Computed values

Task: estimate the DFT (r2SCAN) result for Ga5 Ru6 Sc1 (No. 71).
Answer: ρλ along the worst axis 13.8 ×10⁻¹⁶ Ω m² and spin polarization of the current -3 %